CdCa₂O₃(001) slab (Immm), 15.0 Å slab by r2SCAN+D3(BJ) -> calculated smallest direct gap 1.915 eV
ordered In₀.₅Al₀.₅Se (P1̄) by PBEsol -> calculated smallest direct gap 0.852 eV
ordered Cd₀.₈Zn₀.₂S₀.₈Se₀.₂ (Imm2) by HSE06 -> calculated smallest direct gap 1.978 eV
Al₃PAs₂(010) slab (Cmc2₁), 10.3 Å slab by PBEsol -> calculated smallest direct gap 1.665 eV
NbSe2IBr (P-1) by rVV10 -> calculated smallest direct gap 0.837 eV
SnInBr₃(112̄0) slab (R3c), 8.0 Å slab by HISS -> calculated smallest direct gap 3.189 eV
CdNaAs (Pnma) by HISS -> calculated smallest direct gap 0.561 eV
BaNa₂SiSe₄(100) slab (I4̄2m), 7.4 Å slab by HSE12s -> calculated smallest direct gap 3.171 eV
CdZn4Se2Te3 (R3m), (11-20) surface, 6.3 Å film by HSE06 -> calculated smallest direct gap 2.579 eV
AlZnSbTe(112̄0) slab (R3m), 6.5 Å slab by HSE06 -> calculated smallest direct gap 1.299 eV
V₂TiBaO₈(110) slab (C2/m), 4.7 Å slab by r2SCAN -> calculated smallest direct gap 2.989 eV
ordered Rb₀.₅K₀.₅AgTe(112̄0) slab (P3̄m1), 11.8 Å slab by HSE06 -> calculated smallest direct gap 2.019 eV
Cs2CaI4 (I4/mmm), (100) surface, 6.0 Å film by HSE06 -> calculated smallest direct gap 5.000 eV
ordered Sn₀.₅Ge₀.₅SSe (Cm) by r2SCAN+SOC -> calculated smallest direct gap 0.692 eV
AuKCl₂ (C2/m) by r2SCAN -> calculated smallest direct gap 4.219 eV
Sn2GeS2Se4 (C2/m), sheet, 2 layers by HSE06+D3 (remark: doubtful: differences from other cells or methods may come from unequal k-meshes, smearings or other settings) -> calculated smallest direct gap 1.235 eV